Simulation summary

| Formula | Symmetry | System | Method | Remark | Result |
|---|---|---|---|---|---|
| tetragonal WB | - | slab: large | r2SCAN | - | r²SCAN adsorption energy of H2O -0.74 eV |
| RuO2 | Pa-3 | (111) surface | r2SCAN | - | r²SCAN adsorption energy of H2O -1.28 eV; r²SCAN adsorption energy of NH3 -1.56 eV; E_ads(H2O) − E_ads(NH3) (r2SCAN) 0.28 eV |
| CuIrB | Fdd2, no. 43 | slab: large | r2SCAN | −0.61 eV on another face | r²SCAN adsorption energy of H2O -0.94 eV |
| AlCo2Si3 | Pn-3m, no. 224 | (111) face, slab: large | r2SCAN | - | r²SCAN adsorption energy of H2O -0.92 eV |
| PtIr | R-3m, no. 166 | (0001) face | r2SCAN | - | r²SCAN adsorption energy of H2O -0.32 eV |
| IrNi3O6 | R3, no. 146 | (0001) face, slab: large | r2SCAN | - | r²SCAN adsorption energy of H2O -0.90 eV; r²SCAN adsorption energy of NH3 -1.12 eV; E_ads(H2O) − E_ads(NH3) (r2SCAN) 0.22 eV |
| Au2Ni9O13 | Cm, no. 8 | (001) face, slab: large | r2SCAN | - | r²SCAN adsorption energy of H2O -1.04 eV |
| Ga3Ni20B6 | Fm-3m, no. 225 | (111) face, slab: large | r2SCAN | - | r²SCAN adsorption energy of H2O -0.70 eV |
| IrB | Pnma, no. 62 | (011) face, slab: large | r2SCAN | - | r²SCAN adsorption energy of H2O -0.66 eV; r²SCAN adsorption energy of NH3 -1.25 eV; E_ads(H2O) − E_ads(NH3) (r2SCAN) 0.59 eV |
| Rb2Lu2Ti3O10 | P21/c | (100) surface | r2SCAN | - | r²SCAN adsorption energy of H2O -0.72 eV |
| WCo3Ni2 | P-62m | (0001) surface, slab: large | r2SCAN | - | r²SCAN adsorption energy of H2O -0.94 eV; r²SCAN adsorption energy of NH3 -1.41 eV; E_ads(H2O) − E_ads(NH3) (r2SCAN) 0.47 eV |
| Ir8Ge7B | Pm, no. 6 | (021) face, slab: large | r2SCAN | - | r²SCAN adsorption energy of H2O -0.45 eV; r²SCAN adsorption energy of NH3 -0.88 eV; E_ads(H2O) − E_ads(NH3) (r2SCAN) 0.43 eV |
| Co2O5P | I41/amd, no. 141 | (001) face | r2SCAN | - | r²SCAN adsorption energy of H2O -0.95 eV; r²SCAN adsorption energy of NH3 -1.29 eV; E_ads(H2O) − E_ads(NH3) (r2SCAN) 0.34 eV |
| L1₁-ordered CuPt | - | (01-12) face, slab: large | r2SCAN | - | r²SCAN adsorption energy of H2O -0.36 eV |
| CuIr | P63/mmc, no. 194 | (10-10) face, slab: large | r2SCAN | - | r²SCAN adsorption energy of H2O -0.70 eV; r²SCAN adsorption energy of NH3 -1.32 eV; E_ads(H2O) − E_ads(NH3) (r2SCAN) 0.62 eV |
| Ir3Ni2W3 | Amm2, no. 38 | (001) face, slab: large | r2SCAN | - | r²SCAN adsorption energy of H2O -0.69 eV |